DFT-PBEsol predicts that Ti₃NbSiC₂ (Cmcm) has an E_form of -0.84 eV atom⁻¹. DFT (LDA) predicts that Ge₂Si₃C₇ (Amm2) (remark: doubtful: it includes the strain energy of another functional's geometry) has an E_form of 1.01 eV atom⁻¹. DFT-r2SCAN predicts that SiS₂ (C2/c) has an E_form of -0.53 eV atom⁻¹. When SiS2 (Ibam) is measured, the formation enthalpy is -250.6 kJ/mol (298 K). PET-MAD-S 1.6 (machine-learned potential) predicts that GaNbCN (P6̄m2) has an E_form of -0.27 eV atom⁻¹. DFT-r2SCAN gives Fe₃Pt₈ (C2/m) an E_form of -0.26 eV atom⁻¹. LAK gives Y3BiO7 (Cmcm) (remark: doubtful: it includes the strain energy of another functional's geometry) an E_form of -3.04 eV atom⁻¹. DFT-r2SCAN gives In4Ga4SeSTe6 (Pm) (remark: doubtful: it includes the strain energy of another functional's geometry) an E_form of -0.32 eV atom⁻¹. DFT-PBEsol predicts that Bi₂S₂Se (Pnnm) has an E_form of -0.32 eV atom⁻¹. DFT-HSE06 predicts that WPd4 (R-3m) has an E_form of -0.03 eV atom⁻¹. SOGGA predicts that Hf₈Ni (I4/mmm) (remark: doubtful: it includes the strain energy of another functional's geometry) has an E_form of 0.07 eV atom⁻¹. DFT-PBEsol gives Ga₆AlN₂Sb₅ (Cm) an E_form of 0.01 eV atom⁻¹. SevenNet-0 (machine-learned potential) predicts that Ca₂MgNi₄Sn₃ (P4̄m2) has an E_form of -0.41 eV atom⁻¹. DFT (LDA) gives Pt₇Co₄ (P1̄) (remark: doubtful: it includes the strain energy of another functional's geometry) an E_form of 0.03 eV atom⁻¹. AM05 predicts that TaPt₆Sn (P4/mmm) (remark: doubtful: it includes the strain energy of another functional's geometry) has an E_form of -0.54 eV atom⁻¹. DFT-r2SCAN gives Mg₈Pt₄Pd₂ZnIn (P2/m) an E_form of -0.68 eV atom⁻¹. r2SCAN+D3(BJ) predicts that PNO₂H₆ (C2/m) (remark: doubtful: it includes the strain energy of another functional's geometry) has an E_form of 0.40 eV atom⁻¹. As measured, PNO2H6 (Cmme) has a formation enthalpy of -180 kcal/mol (298 K). DFT-r2SCAN predicts that Pb₄ZnS₅ (I4) has an E_form of -0.65 eV atom⁻¹. DFT-HSE06 gives PdAu₄ (Immm) (remark: doubtful: it includes the strain energy of another functional's geometry) an E_form of -0.08 eV atom⁻¹. DFT-PBEsol gives Ba₈Cu₃Pd₃Zn₂ (P1) an E_form of -0.23 eV atom⁻¹. DFT-PBEsol predicts that Mn₂Co₃Ga (P3̄m1) has an E_form of -0.16 eV atom⁻¹. DFT-r2SCAN gives Pb₂SnHg₂Se₅ (R3m) an E_form of -0.40 eV atom⁻¹. PET-MAD-S 1.6 (machine-learned potential) predicts that Hf2ZrSe4Te2 (P-3m1) (remark: doubtful: it includes the strain energy of another functional's geometry) has an E_form of -1.37 eV atom⁻¹. DFT (LDA) predicts that CoNiAl2 (Pmma) (remark: doubtful: it includes the strain energy of another functional's geometry) has an E_form of -0.69 eV atom⁻¹. DFT-r2SCAN gives SrAu₂ZnSn (F222) (F222-ordered) an E_form of -0.55 eV atom⁻¹.